Computed values

The etch step (*O)3TiF + H2O(g) → (*O)2TiF(OH)···*OH (H2O adding across the Ti-O back bond; Ti in place of the reacting Si atom) on α-cristobalite SiO2(101) with 4.9 single silanols per nm² (1.63 nm² cell) was studied in r2SCAN+rVV10, where its Ti–O distance of the newly created bond at the product geometry equals 1.87 angstrom and its O–H distance of the newly created bond at the product geometry equals 0.98 angstrom.
Within r2SCAN+rVV10, the reaction O-TiCl3* + H2O → O-TiCl2(OH)* + HCl (co-reactant's ligand exchange; following O-H* + TiCl4 → O-TiCl3* + HCl; the grafted Ti is bonded to one O and one OH of the surface) on amorphous InGaZnO4 with 6.9 OH/nm² (1.16 nm² cell) (remark: one patch of a glass that a learned potential made) is found to have a Ti-O internuclear distance across the new bond in the optimized product structure of 2.00 angstrom.
The reaction O-H* + Ti(OiPr)4 → O-Ti(OiPr)3* + iPrOH (first ligand exchange) on monoclinic HfO2(-111) ALD starting surface with 2.3 terminal hydroxyls and 2.3 bridging hydroxyls (OH) per nm² (1.31 nm² cell) was studied in r2SCAN+rVV10, where its Ti-O internuclear distance across the new bond in the optimized product structure equals 1.77 angstrom.
Within r2SCAN+rVV10, the reaction O-H* + TiCl4 → O-TiCl3* + HCl (first ligand exchange) on amorphous Ta2O5 with 4.7 OH/nm² (1.27 nm² cell) (remark: one patch of a glass that a learned potential made) is found to have a Ti-O internuclear distance across the new bond in the optimized product structure of 1.71 angstrom.
The reaction O-H* + TiCl4 → O-TiCl3* + HCl (first ligand exchange) on hydroxylated (0001) surface of α-Al2O3 with a bridging OH density of 15.3 nm⁻² (1.37 nm² cell) was studied in r2SCAN+rVV10, where its Ti-O internuclear distance across the new bond in the optimized product structure equals 1.70 angstrom.